{"compound": "CrHfNbO6", "space_group": "P4_2nm", "method": "HSE06 hybrid DFT", "electronic dielectric constant": 4.94, "optical refractive index": 2.22, "optical birefringence": 0.137, "reflectance R (hν < Eg)": 0.144, "clamped-ion polarisability [Å³ per formula unit]": 14.0}
{"compound": "Ru4RhAl5", "space_group": "P4/mmm", "method": "r2SCAN meta-GGA", "electron–phonon mass-enhancement parameter λ": 0.35, "share of the total EPC constant due to the three lowest-frequency phonon branches [%]": 34, "Tc [K]": 0.12, "anisotropic Tc [K]": 0.20, "McMillan Tc [K]": 0.14, "Allen–Dynes Tc [K]": 0.14}